Calculated properties

Formula	Space group	Functional	Result
WPdBaO₆	P312	r²SCAN	average partial charge on barium by Bader partitioning 1.72 e; average partial charge on palladium by Bader partitioning 1.52 e; average partial charge on tungsten by Bader partitioning 3.12 e; average partial charge on oxygen by Bader partitioning -1.06 e
Y2RhGa6	P-3m1	r²SCAN	average partial charge on yttrium by Bader partitioning 1.60 e; average partial charge on rhodium by Bader partitioning -1.03 e; average partial charge on gallium by Bader partitioning -0.36 e